Calculated properties

Crystal & Symmetry & Case & Functional & Remark & Result & observed \\
\hline
FrY$_{2}$F$_{7}$ & Cmmm & substitutional O impurity at the F site (site 2 of 3), sublattice concentration 1/21 & HSE06 & - & substitution energy 4.1 eV & - \\
TiPd$_{6}$In & P4/mmm & substitutional Mn impurity at the Ti site, sublattice concentration 1/4 & PBEsol & - & density of states within about 0.4 eV of the Fermi level 0.644 states/eV per atom; spin polarisation near the Fermi level 6.75 %; net spin moment of the cell 4.096 μB; largest spin moment on one atom 3.899 μB & - \\
MnCo$_{2}$Bi$_{3}$S$_{6}$ & C2/m & - & HSE06 & doubtful & formation energy -0.4 eV/atom & - \\
W$_{3}$MoS$_{7}$Se & Pm & 2D slab, 2 monolayers & HSE06@PBE & - & theoretical smallest direct gap 1.973 eV & - \\
Cd$_{3}$Hg$_{2}$S$_{4}$Te & Imm2 & neutral Te antisite on the Hg site (next to 4 S), 30-atom simulation cell & HSE06 & - & theoretical widest gap near the Fermi level 0.944 eV; theoretical gap between filled and empty levels 0.944 eV; net spin moment of the cell 2 μB; largest spin moment on one atom 0.722 μB & - \\
LaAuO & P4/nmm & (101) surface, 7.0 Å film & AM05 & - & electron affinity 2.7 eV & - \\
W$_{3}$GeSi$_{5}$ & - & (110) thin film, thickness ≈ 9 Å, Pt substituted for the outermost Ge & PBEsol & - & mean distance to the nearest neighbour 2.537 Å; height between the outermost atoms 7.453 Å; distance from a replaced site to the nearest atom of the rest of the film 2.607 Å & - \\
Sr$_{3}$NBi & P6$_{3}$/mmc & substitutional O impurity at the N site, sublattice concentration 1/6 & SevenNet-0 (machine-learned potential) & - & substitution energy -3.7 eV & - \\
ordered Cd$_{0.8}$Hg$_{0.2}$O & C2/m & substitutional Cl impurity at the O site (next to 6 Cd), sublattice concentration 1/15 & r2SCAN & - & density of states within about 0.4 eV of the Fermi level 0.045 states/eV per atom & - \\
CsClF6 & R-3 & - & PBEsol & - & volume 18 Å³/atom & - \\
Li$_{3}$Hg$_{2}$In$_{3}$S$_{8}$ & P-4 & - & vdW-DF2 & - & hole mass (harmonic mean over directions) 0.533 m_e & - \\
HRhS$_{2}$ & - & 2D slab & LDA & - & electron affinity 5.1 eV & - \\
Li$_{5}$PS$_{4}$Cl$_{2}$ & Amm2 & substitutional Bi impurity at the S site (4-fold site), 25% Bi doping & r2SCAN & - & largest spin moment on one atom 0.524 μB & - \\
Ni$_{2}$V$_{2}$O$_{7}$ (nickel pyrovanadate) & C2/m & - & HSE06 & - & formation energy -2.1 eV/atom & - \\
ordered MgS$_{0.5}$Te$_{0.5}$ & R3m & (11-20) slab, 8.5-Å-thick slab & PBEsol & - & electron affinity 3.4 eV & - \\
ordered BaMg$_{1.5}$Zn$_{0.5}$ & R-3m & neutral interstitial O atom, relative to the pure elements, supercell of 24 atoms & HSE06 & doubtful: it includes the strain energy of another functional's geometry & formation energy -4.5 eV & - \\
Mg$_{2}$Ir$_{2}$Al & Immm & - & r2SCAN & - & lattice constant a 3.857 Å; lattice constant b 5.589 Å; lattice constant c 7.777 Å; density 9.112 g/cm³; mean distance to the nearest neighbour 2.577 Å; shortest distance between two atoms 2.450 Å & - \\
AgSbH$_{4}$F$_{2}$ & I4/mmm & - & PBEsol & - & formation energy -0.4 eV/atom & - \\
RhPt2 & I41/amd & - & r2SCAN+rVV10 & - & theoretical band gap 0.0 eV & - \\
Ta & Im-3m & Hf substituting for Ta, 1 in 32 & r2SCAN & - & substitution energy 0.5 eV & - \\
SrRh$_{2}$P$_{2}$ & P3$_{2}$21 & substitutional Ir impurity at the Rh site (site 2 of 2), sublattice concentration 1/12 & r2SCAN & - & substitution energy 0.1 eV & - \\
AgInTe2 & Pna21 & (010) surface, 9.1 Å film & r2SCAN+D3(BJ)-ATM & - & theoretical band gap 1.6 eV & bulk AgInTe2 (I-42d): band gap = 0.93 eV \\
VIr8 & I4/mmm & - & MACE-MPA-0 (machine-learned potential) & - & bulk modulus 395 GPa & - \\
Ta2CuAl5 & P4/mmm & - & vdW-DF2 & - & density of states within about 0.4 eV of the Fermi level 0.527 states/eV per atom & - \\
MgHg$_{2}$Te$_{3}$ & Cmc2$_{1}$ & - & r2SCAN & - & mean electron effective mass 0.07 m_e & - \\
AlB2-type uranium diboride & - & - & r2SCAN+D4+SOC & - & density of states within about 0.2 eV of the Fermi level 0.925 states/eV per atom; mean Fermi velocity 2.377 10⁵ m/s & - \\
VW8Mo4 & R-3m & - & PBEsol & - & theoretical band gap 0.0 eV & - \\
Au2SnBi & Pmmn & (100) surface, 11.0 Å film & BLYP & - & theoretical band gap 0.0 eV & - \\
Sc$_{4}$CN & C2/m & (010) slab, 4.9-Å-thick slab & MACE-MPA-0 (machine-learned potential) & - & surface energy 1.6 J/m2 & - \\
InSn$_{2}$Br$_{5}$ & Fmmm & substitutional Zn impurity at the In site, sublattice concentration 1/4 & HSE06 & doubtful & net spin moment of the cell 1 μB & - \\
Hf$_{2}$Zr$_{3}$C$_{2}$N$_{3}$ & I4/mmm & (110) slab, 9.2-Å-thick slab & PBEsol & - & work function 2.7 eV & - \\
NbCo$_{4}$Ni & F-43m & neutral missing Nb atom, relative to the pure elements, supercell of 24 atoms & r2SCAN & - & formation energy 3.4 eV & - \\